shorted capacitor of (0001)-oriented wurtzite-type Al0.67Sc0.33N with (001)-oriented, SrO-terminated SrIrO3 electrodes, 8 cation planes thick, ordered alloy with zigzag chains of the rarer cation, cubic perovskite SrIrO3 strained to fit the film, single domain, polarity named as it started, at the interface that the polarization points away from by r2SCAN+rVV10 (remark: not checked against measurements; the electrode is strained by up to 5.1%; the film didn't stay uniform, so its phase and any polarization are only the starting ones; an electrode reconstructed; an interface reacted; the film reconstructed here) → areal density of N-N bonds 1.2 per nm², shortest length of N-N bonds 1.11 Å, mean length of N-N bonds 1.11 Å